DFT results

## hydroxylated (001) surface of monoclinic HfO2 with 7.6 bridging OH groups per nm², F atom (bonded to Mo; F-Mo 1.85 Å; one of 3 alike) of intact adsorbed MoF6, surface concentration Γ = 0.95 nm⁻²
HSE06 ΔSCF on r2SCAN+rVV10 geometries results
remark: its lab check passed, but had no case like this; at best metastable, as a reacted form is lower; less sure, as electrons probably drifted into a level that the hole pulls down
BE(F 1s) relative to E_vac of the surface prior to adsorption (single-line experimental calibration): 689.66 eV

## Pca2_1 Hf0.5Zr0.5O2 (001) slab in vacuum (6 cation layers), polar c axis, alternating Hf and Zr planes, 1 O per 26 Å² cell on each surface replaced by 2 F apiece, surfaces labeled by the as-cut polarization
r2SCAN+rVV10 results
remark: not checked against measurements; the film left that phase as it relaxed, and what it became depends on the search
expansion (+) or contraction (−) of the 1–2 cation layer spacing relative to bulk (numbering starts at the face the polarization points toward): 4.0 %
expansion (+) or contraction (−) of the 2–3 cation layer spacing relative to bulk (numbering starts at the face the polarization points toward): 3.7 %

## Li+Zr co-substituted rocksalt GaN (cation-site fractions: 8.33% Li, 16.7% Zr), unstressed, disorder represented by a single Ga36Zr8Li4N48 quasirandom cell
r2SCAN+rVV10 results
average Bader charge of Ga: 1.71 e
average Bader charge of Li: 0.89 e
average Bader charge of Zr: 2.39 e
average Bader charge of N: -1.75 e

## amorphous Al2O3 with 7.2 OH per nm², N atom (bonded to 2 C and Zr, and to Al of the surface) of intact adsorbed Zr(NEtMe)4, coverage 0.45 per nm²
PBEsol ΔSCF on r2SCAN+rVV10 geometries results
remark: not checked against measurements; one small patch, and a learned potential made the glass; the surface is metastable, as it has a lower form; at best metastable, as a reacted form is lower; a bond of the surface opens
N 1s binding energy minus that of N bonded to 2 C and Zr in gas-phase Zr(NEtMe)4: 0.62 eV

## niobium mononitride (NbN) (P-6m2, No. 187), potassium at the niobium position, chemical potentials bounded by the elemental phases or spontaneous vacancy formation, competing compounds not considered
r2SCAN results
remark: not checked against measurements; a structure wasn't relaxed in its final electronic state
heat of solution of bulk potassium at the Nb-rich limit: 6.69 eV
heat of solution of bulk potassium at the N-rich limit: 4.03 eV

## reaction Ni(iPr-amd)2(g) + 2 SiH4(g) → NiSi2(s) + 2 CH3CH(CH3)NCHCH3(g) + 2 CH3CHCH2(g) + H2(g) + 2 NH3(g), iPr-amd: N,N'-diisopropylacetamidinate
ωB97M(2) with measured sublimation enthalpies and rev-vdW-DF2's formation energy of the solid results
remark: the same calculation in ωB97M-V missed its lab check
enthalpy of reaction at 298 K: -1.49 eV

## reaction Ru(CH2CHCHCH2)(PhEt)* → Ru(cyclo[C(CHCH3)CHCHCHCHCH])(CH2CHCHCH2)* + H* on Ru(0001) precovered with 0.6 PhEt per nm², 1.59 nm² cell, PhEt: ethylbenzene
rev-vdW-DF2 results
remark: this method missed its lab check on clean surfaces' barriers; a bond is so stretched that an adsorbate may be little more than its pieces; the barrier may be far too high, as the path may not begin at the reactant's lowest pose
E_TS − E_IS, with the adsorbed reactant as initial state: 0.56 eV

## clean β-Si3N4(0001) slab, C atom (bonded to 2 H and 2 C; C-C 1.50 to 1.52 Å) of intact adsorbed Ru(EtCp)2, surface concentration Γ = 0.67 nm⁻²
r2SCAN ΔSCF on r2SCAN+rVV10 geometries results
remark: not checked against measurements; the surface is metastable, as it has a lower form; partly dissociated, with a bond stretched by over 18%
core-level C 1s binding-energy shift (relative to C bonded to 2 H and 2 C in gaseous Ru(EtCp)2): 1.10 eV
initial-state part of the C 1s shift (relative to C bonded to 2 H and 2 C in gaseous Ru(EtCp)2): 1.99 eV
final-state (screening) part of the C 1s shift (relative to C bonded to 2 H and 2 C in gaseous Ru(EtCp)2): -0.89 eV